DFT results

PdCoO₂ deposited on N-terminated diamond (111)
functional: r2SCAN with HSE06 band edges
remark: this method failed its lab check
Schottky barrier to the conduction band: 4.35 eV
Schottky barrier to the valence band: 0.94 eV